DFT results

According to r2SCAN+rVV10, a C atom (bonded to 3 H and B; C-B 1.62 Å) of intact adsorbed BMe3 on clean (0001)-oriented α-Al₂O₃ surface (adsorption density 0.73 nm⁻²) has a length of the shortest carbon–hydrogen bond of 1.09 Å, a distance from C to its farthest bonded H neighbor of 1.10 Å and a z − z(top heavy atom of the adsorbate-free surface) of 2.3 Å.
At the PBEsol on HSE06 geometries level, Sr on Hf's site in HfZrO4 (Pc) (polar orthorhombic phase, Hf and Zr in alternate (001) planes, charge -1, spin 1/2, about C1 symmetry, nucleus: Hf with 7 O at 2.04 to 2.25 Å, 3.15 Å from the atom with the most spin) (remark: this charge is never the stable one) shows a net unpaired spin inside the atomic Voronoi polyhedron of -0.004 electrons.
At the DFT-r2SCAN level, an O atom (bonded to 2 In and 1 Ga; 2.82 Å from the defect) at an O vacancy holding one H (charge -1; as H on metal; the missing O was bonded to 3 In; nearest metals In at 1.7 Å, In at 1.7 Å, In at 2.2 Å, Zn at 3.1 Å and Zn at 3.3 Å) in amorphous InGaZnO4 of low density (4.75 g/cm³) (remark: not checked against measurements; a learned potential made the glass; it may ionize in a larger cell; metals trap two of the electrons, and in HSE06 such forms are almost never as stable as charge +1; without the cell's charged background, about 0.2 eV higher per unit of positive charge; with the core hole its sign may differ) shows an initial-state O 1s binding energy relative to the average for oxygen in the defect-free film of -0.41 eV and an initial-state O 1s core-level shift (CLS) from the same atom's binding energy in the pristine structure of 0.23 eV.
At the DFT-HSE06 level, an O vacancy holding one H in amorphous In-Ti oxide (In:Ti = 5:1) (EF at the conduction band edge, referenced to half the total energies of O₂ and H₂) (remark: a learned potential made the glass; not checked against measurements; single trapped electrons weren't searched, and may be lower in hybrids; some of its traps are shallow in r2SCAN, and may ionise in a larger cell; at some sites another trap is over 1 eV lower) shows a standard deviation of the formation energy over sites, charge state -1 of 0.76 eV.
At the rev-vdW-DF2 on r2SCAN+rVV10 geometries level, one Br atom on a suspended h-BN monolayer with a B-centred tetravacancy (the B and its three nearest neighbours removed) (remark: barely checked against measurements) shows an adsorption energy at the most favorable site (isolated-atom reference, positive if exothermic) of 1.57 eV, a deepest-site energy referenced to half the gas-phase Br₂ energy, negative if favorable of -0.34 eV and a deepest-site energy referenced to an adatom on the defect-free sheet of -0.99 eV.
At the r2SCAN+rVV10 level, the etch step (*O)3Si(OH) + H2O(g) → (*O)2Si(OH)2 + *OH (H2O breaking the Si-O back bond, with a neighbouring group of the surface as the proton's relay) on SiO₂ (amorphous, free surface OH: 1.4 nm⁻²) (reaction site: Si, initial bonds to O: 1.62, 1.64, 1.64 and 1.66 Å, bond broken: 1.64 Å, cell area: 1.45 nm²) (remark: not checked against measurements; one patch of a glass that a learned potential made; one site of one small amorphous model; the surface is metastable, as it has a lower form) shows an adsorption energy ΔE_ads of the unreacted species (more negative = more strongly bound) of -1.10 eV and a reaction energy at the most favourable site found (product relative to separated reactants) of -2.00 eV.
According to r2SCAN+rVV10, a shorted Hf₀.₅Zr₀.₅O₂-based FeCAP (Pca21 phase, (111) orientation) with Pt(111) electrodes (8-cation-layer ordered-alloy film, fcc Pt coherently strained to it, single domain, atomically abrupt interfaces, cubic fluorite as the polarization reference, P pointing from layer 1 to the last layer) (remark: not checked against measurements; an electrode reconstructed) has a mean Bader charge per cation in cation plane 1 of 2.62 e, a mean Bader charge per cation in cation plane 2 of 2.67 e, a mean Bader charge per cation in cation plane 3 of 2.67 e, a mean Bader charge per cation in cation plane 4 of 2.67 e, a mean Bader charge per cation in cation plane 5 of 2.67 e and a mean Bader charge per cation in cation plane 6 of 2.67 e.
At the r2SCAN-D4/SMD//B3LYP-D4 level, the aqueous oxidation of the Si-Si bond of SiF3-SiH2PH2 (a cluster model of phosphorus-doped silicon) by HO2⁻ (3 more waters included explicitly, 1 mol dm⁻³ etchant, oxidation proceeds stepwise) (remark: this method missed its lab check; no saddle was found, so a constrained structure stands in for it) shows a Gibbs energy of activation Δ‡G for TS1 measured from the isolated reactants (formation of the Si-O bond, 25 °C) of 16.8 kJ/mol.
According to DFT-r2SCAN, an O atom (bonded to 2 In and 2 Zn; 3.08 Å from the defect) at an O vacancy holding two H (charge +2; as one H on metal and a hydroxyl; the missing O was bonded to 1 In, 1 Ga and 2 Zn; nearest metals Ga at 1.9 Å, Zn at 2.0 Å, In at 2.6 Å, Ga at 3.3 Å and Zn at 3.5 Å) in amorphous In-Ga-Zn oxide (In:Ga:Zn = 1:1:4) (remark: such values missed their lab check; a learned potential made the glass; the structure isn't a minimum in HSE06; the sign means little, as η is near 1) has a NQCC C_Q for ¹⁷O of -2.39 MHz and an electric-field-gradient (EFG) asymmetry η of 0.98.
According to detailed balance with unit sticking on rev-vdW-DF2, C₂H₂/Ir(100) (remark: this method missed its lab check on binding energies) has a log10 of the desorption rate constant in s⁻¹ at 200 °C of -21.8, a log10 of the desorption rate constant in s⁻¹ at 300 °C of -15.0 and a log10 of the desorption rate constant in s⁻¹ at 400 °C of -10.3.
At the r2SCAN + T-matrix and Boltzmann transport level, interstitial Fe (Feᵢ) in ZnO (q = +2, S = 4/2, without phonon–carrier scattering, n_def = 1×10²⁰ cm⁻³) (remark: this method missed its lab check on dopants that give free carriers; the defect's scattering is probably a little low; leaves out scattering by the defect's spin or reorientation) shows a lattice thermal conductivity perpendicular to the c axis at 300 K of 26.5 W/m·K and a c-axis lattice thermal conductivity κL at 300 K of 26.5 W/m·K.
According to r2SCAN+rVV10, the etch step H(g) → H (on the site's neighbour Si), with none of the surface's bonds parted, though Si-Si is stretched to 2.9 Å (the first reaction of H• near the C-Si back bond of (*Si)2(*SiH)CH; C in place of the reacting Si atom) on Si(100)-(2×1), with one H on each dimer atom (1.18 nm² cell) has a change in surface-normal dipole per cell with products adsorbed vs. the pre-reaction surface (outward positive) of -0.06 e Å.